DFT results

- α-quartz SiO2(0001) slab at a geminal hydroxyl coverage of 9.7 OH/nm², etch step (*O)Si(OH)3 + H2O(g) → *OH + Si(OH)4(g) (H2O breaking the last Si-O back bond, with a neighbouring group of the surface as the proton's relay; once the site has reacted with 1 H2O), 1.44 nm² slab model: transition-state theory on HSE06-D3(BJ)//r2SCAN+rVV10 with a CCSD(T) cluster correction (remark: r2SCAN+rVV10 missed its lab check on barriers; a higher saddle may lie on the way) log10(r/s⁻¹) for barrier crossing per vacant site from the gas at 1 Torr and 25 °C -21.9, log10(r/s⁻¹) for barrier crossing per vacant site from the gas at 1 Torr and 250 °C -12.1, log10(r/s⁻¹) for barrier crossing per vacant site from the gas at 1 Torr and 600 °C -6.8, log10 of the rate constant in s⁻¹ for reaction from the adsorbed state at 25 °C -19.9, log10 of the rate constant in s⁻¹ for reaction from the adsorbed state at 250 °C -6.3, log10 of the rate constant in s⁻¹ for reaction from the adsorbed state at 600 °C 0.9
- P63mc phase of ZnO incorporating 1.2×10²¹ Zr atoms per cm³ in place of 2.78% of its Zn atoms, periodic dopants in the neutral charge state, lattice vectors of the r2SCAN-relaxed undoped host, spin-orbit effects omitted: TASK on r2SCAN geometries (remark: the same calculation in HSE06 missed its lab check) calculated electron-induced band gap change in the pristine host (jellium model, equal carrier density) -0.130 eV, upward shift of the absorption onset energy (pristine host, same electron density, uniform neutralising background) 1.732 eV, optical effective mass of the undoped host with the same number of electrons added in a jellium background 0.540 m0, unscreened plasma frequency of the undoped host with the same number of electrons in a jellium background 2.45 eV